Calculated properties

NaTaO$_5$Te (C2/m, no. 12) by DFT (r2SCAN) -> density 5.50 g/cm³, energy above competing phases 58 meV/atom, cohesive energy 5.34 eV/atom
3R-NbS2 (R3m) by r²SCAN+rVV10 -> density 4.40 g/cm³, energy above competing phases -10 meV/atom [measured: density 4.54 g/cm³]
U$_2$Fe$_3$Rb$_2$O$_{10}$ (P1, no. 1) by DFT-PBEsol -> density 6.64 g/cm³, states at Fermi level 0.84 per eV per atom
MgBiO$_2$Br (P2$_1$/m, no. 11) by DFT (r2SCAN) -> density 5.82 g/cm³, energy above competing phases 80 meV/atom, cohesive energy 4.06 eV/atom
Cr$_3$InSe$_2$S$_4$ (Imm2, no. 44) by DFT (r2SCAN) -> density 4.53 g/cm³, energy above competing phases 4 meV/atom, cohesive energy 3.91 eV/atom
FeTc$_2$Sb (Fm$\bar{3}$m, no. 225) by DFT-PBE -> density 10.19 g/cm³, energy above competing phases 161 meV/atom, cohesive energy 5.20 eV/atom, states at Fermi level 0.72 per eV per atom
Na$_2$Al$_2$O$_7$B$_2$ (Cm, no. 8) by r²SCAN+rVV10 -> density 2.52 g/cm³, cohesive energy 6.04 eV/atom [measured: Na2Al2O7B2 (trigonal, P-31c): density 2.532 g/cm³ (powder, calculated from X-ray cell, X-ray Rietveld refinement)]
Hg2O (P6122) by r²SCAN+rVV10 -> density 12.20 g/cm³, energy above competing phases 17 meV/atom, cohesive energy 1.73 eV/atom
In$_2$SiSe$_4$ (I222, no. 23) by r²SCAN+rVV10 -> density 4.73 g/cm³, energy above competing phases 99 meV/atom, cohesive energy 3.52 eV/atom
PuK$_3$Rb$_2$Cl$_8$ (C2/m, no. 12) by r²SCAN+rVV10 -> density 2.89 g/cm³, energy above competing phases 64 meV/atom, cohesive energy 3.66 eV/atom
LaYS3 (Pnma) by r²SCAN+rVV10 -> density 4.64 g/cm³, energy above competing phases -1 meV/atom, cohesive energy 6.06 eV/atom
BiLaO$_2$Te (Cmcm, no. 63) by r²SCAN+rVV10 -> density 8.02 g/cm³, energy above competing phases 18 meV/atom, cohesive energy 5.17 eV/atom
WTaRbO$_6$ (Ima2, no. 46) by DFT (r2SCAN) -> density 6.45 g/cm³, energy above competing phases -30 meV/atom, cohesive energy 6.45 eV/atom
VSb2O5 (C2/c) by DFT-PBE -> density 4.52 g/cm³, energy above competing phases 25 meV/atom, cohesive energy 4.97 eV/atom [measured: density 5.26 g/cm³ (stibivanite-2M, calculated from X-ray cell)]
cadmium disulfate (P2$_1$/c, no. 14) by DFT (r2SCAN) -> density 3.15 g/cm³, energy above competing phases 8 meV/atom, cohesive energy 4.09 eV/atom
PbAgTe$_2$ (R$\bar{3}$m, no. 166) by DFT-PBE -> density 8.01 g/cm³, energy above competing phases 65 meV/atom, cohesive energy 2.74 eV/atom, states at Fermi level 0.71 per eV per atom
V2TcO5 (C2/c) by r²SCAN+U -> density 5.41 g/cm³, energy above competing phases 3 meV/atom
VMn$_2$O$_4$ (Pna2$_1$, no. 33) by r²SCAN+U -> density 4.40 g/cm³, energy above competing phases 73 meV/atom
TaHfLuO$_6$ (P2/c, no. 13) by DFT (r2SCAN) -> density 9.40 g/cm³, energy above competing phases 35 meV/atom, cohesive energy 7.55 eV/atom
Sr5Cu2F12 (I4/mmm) by r²SCAN+rVV10 -> density 4.43 g/cm³, energy above competing phases 53 meV/atom, cohesive energy 5.13 eV/atom
LiSO3F (C2/m) by r²SCAN+rVV10 -> density 2.41 g/cm³, energy above competing phases -33 meV/atom, cohesive energy 4.31 eV/atom
RhBe$_3$N$_3$ (P6$_3$/mmc, no. 194) by DFT (r2SCAN) -> density 5.25 g/cm³, energy above competing phases 296 meV/atom, cohesive energy 5.03 eV/atom
ArCaSiF$_6$ (F$\bar{4}$3m, no. 216) by DFT-PBE -> density 2.71 g/cm³, energy above competing phases 102 meV/atom, cohesive energy 4.49 eV/atom
Sn$_3$Pd (Cmce, no. 64) by DFT-PBE -> density 8.12 g/cm³, energy above competing phases 5 meV/atom, cohesive energy 3.59 eV/atom, states at Fermi level 0.44 per eV per atom